V5B12 [C2/m], (20-1) surface | DFT (r2SCAN) | surface energy: 2.58 J/m²
KGaO2 [R-3m] | r2SCAN+rVV10 | formation enthalpy: -1.97 eV per atom